{"compound": "hexagonal Ru", "space_group": "P6₃/mmc", "system": "freestanding 0.7-nm-thick (101̄0)-oriented thin film, 6 atomic layers, both faces Ru-terminated and cut 0.78 Å above the next layer, 300 K, current along [0001]", "method": "DFT-r2SCAN", "remark": "not checked against measurements; magnetic here, unlike the bulk, perhaps spuriously; functionals differ widely on its moments", "ballistic conductance per unit width for a Fermi level shift of -0.2 eV [G₀/nm]": 11.4, "ballistic conductance per unit width for a Fermi level shift of -0.1 eV [G₀/nm]": 11.4, "ballistic conductance per unit width for a Fermi level shift of +0.1 eV [G₀/nm]": 9.73, "ballistic conductance per unit width for a Fermi level shift of +0.2 eV [G₀/nm]": 9.47}
{"compound": "amorphous In-Ga-Zn oxide (In:Ga:Zn = 5:1:6)", "system": "O atom (bonded to 2 In, 1 Ga and 1 Zn; 3.35 Å from the defect) at an O vacancy (charge 0; the missing O was bonded to 1 In, 1 Ga and 1 Zn; nearest metals Zn at 1.5 Å, Ga at 1.7 Å, In at 2.7 Å, Zn at 3.2 Å and Zn at 3.4 Å)", "method": "HSE06 on r2SCAN geometries", "remark": "such values missed their lab check; a learned potential made the glass; it may ionize in a larger cell", "¹⁷O quadrupole coupling constant (C_Q) [MHz]": 2.07}
{"compound": "clean (001) face of TiSi₂ in the C54 structure", "system": "C atom (in C3H9Si; bonded to 3 H and Si; one of 2 alike) of reacted SiHMe3 (split into C3H9Si (on Si and Ti) and H (on Si and Ti)), coverage 0.64 per nm²", "method": "PBEsol ΔSCF on r2SCAN+rVV10 geometries", "remark": "its lab check passed, but had no case like this; the thin slab distorts; the surface is metastable, as it has a lower form; other products may be lower", "C 1s binding energy (referenced to the Fermi level, calibrated to one measured line) [eV]": 284.44}
{"compound": "InGaZnO₄ in a low-density amorphous state at 4.75 g/cm³", "system": "O atom (bonded to 1 In, 1 Ga and 2 Zn; 3.47 Å from the defect) at interstitial H (charge +1; as a hydroxyl; nearest metals Zn at 2.4 Å, Ga at 2.5 Å, Ga at 2.6 Å, In at 2.8 Å and In at 3.0 Å)", "method": "LAK on r2SCAN geometries", "remark": "such values missed their lab check; a learned potential made the glass; includes a lasting rearrangement of the glass", "¹⁷O quadrupole coupling constant (C_Q) [MHz]": -2.23}
{"compound": "the gas-phase oxidative addition Ir(acac)(CO) + CH3CH2I → Ir(C2H5)(acac)I(CO)", "system": "acac: acetylacetonate", "method": "r2SCAN-D4//ωB97X-D3(BJ)", "remark": "the same calculation in ωB97M-V missed its lab check on activation energies; backside and radical paths weren't searched", "ΔH‡(298 K) relative to separated reactants on the singlet surface [kJ mol⁻¹]": -70.1}
{"compound": "CH2CO adsorbed on Mo(111)", "method": "detailed balance with unit sticking on RPBE//rev-vdW-DF2", "remark": "the same calculation in rev-vdW-DF2 missed its lab check on binding energies", "base-10 logarithm of the desorption rate constant in s⁻¹ at 200 °C": -2.0, "base-10 logarithm of the desorption rate constant in s⁻¹ at 300 °C": 1.4, "base-10 logarithm of the desorption rate constant in s⁻¹ at 400 °C": 3.7}
{"compound": "Sm-doped monoclinic ZrO₂ (P21/c) with Sm on 12.5% of cation sites and charge-compensating vacancies on 3.12% of O sites", "system": "stress-free, one quasi-random Zr28Sm4O62 cell", "method": "r2SCAN+rVV10", "ε_r^S (static, mean)": 19.8, "lowest principal static κ at fixed strain": 16.9, "ε_2^S (static, ε_1^S ≤ ε_2^S ≤ ε_3^S, principal values)": 20.5, "maximum principal value of the clamped static dielectric tensor (constant strain)": 22.1}
{"compound": "monoclinic (P21/c) HfO2 with Si on 9.38% of the cation sites", "system": "stress-free, one quasi-random Hf29Si3O64 cell", "method": "r2SCAN+rVV10", "remark": "not checked against measurements; the monoclinic phase is strongly distorted", "Hill average of the bulk modulus, K_H [GPa]": 186, "G_VRH [GPa]": 85}